DFT results

Formula	Symmetry	Theory	Remark	B/G ratio	vl [km/s]	Shear sound velocity [km/s]	Mean sound speed [km/s]	TD [K]	Minimal lattice thermal conductivity (k_min) [W/m·K]
AgFeSc3	P21/m, no. 11	r2SCAN meta-GGA	metallic, and in good metals electrons carry most of the heat	2.58	4.74	2.40	2.69	293	0.71
Mn3S8Ti3	R-3m, no. 166	r2SCAN meta-GGA	metallic, and in good metals electrons carry most of the heat	2.70	5.81	2.89	3.25	361	0.90
Na4ZnU3N8	R-3m	r2SCAN meta-GGA	-	4.84	4.21	1.69	1.92	237	0.73
SbY2	I4/mmm, no. 139	r²SCAN+rVV10	metallic, and in good metals electrons carry most of the heat	1.63	4.39	2.55	2.83	278	0.57
BO3Pr	Pnma, no. 62	r2SCAN meta-GGA	-	2.12	5.97	3.21	3.58	466	1.3
ordered Mg2RhSn0.5Ge0.5	P-6m2, no. 187	r2SCAN meta-GGA	metallic, and in good metals electrons carry most of the heat	1.92	5.29	2.93	3.27	369	0.89
betaI-CoLi2O4Si	-	r²SCAN+U	-	2.06	6.92	3.76	4.19	574	1.7
ordered Sr3BiSb0.5P0.5	P21/c, no. 14	r²SCAN+rVV10	-	2.14	3.29	1.77	1.97	173	0.33
HfPt4Sb4Zr2	I-42m, no. 121	r2SCAN meta-GGA	-	2.35	4.29	2.24	2.50	261	0.60
GePdTe	Pca21, no. 29	r2SCAN meta-GGA	metallic, and in good metals electrons carry most of the heat	2.08	4.40	2.38	2.66	286	0.67
In3IrRh2Y3	P-62m, no. 189	r2SCAN meta-GGA	metallic, and in good metals electrons carry most of the heat	3.29	4.20	1.95	2.20	237	0.59
Mg7Au2Sn	I4/mmm	r2SCAN meta-GGA	metallic, and in good metals electrons carry most of the heat	1.94	4.28	2.36	2.63	281	0.64
CuGaGeTe4	I-4	r²SCAN+rVV10	-	1.64	3.49	2.03	2.25	218	0.45
Fe2O9S2	C2/m, no. 12	r²SCAN+U	-	1.60	5.53	3.23	3.59	467	1.3
InIr4La2Sn3	P-4m2, no. 115	r2SCAN meta-GGA	metallic, and in good metals electrons carry most of the heat	4.48	3.89	1.61	1.83	194	0.51
Co3Ir3W2	Pm, no. 6	r2SCAN meta-GGA	metallic, and in good metals electrons carry most of the heat	1.93	5.31	2.94	3.27	412	1.1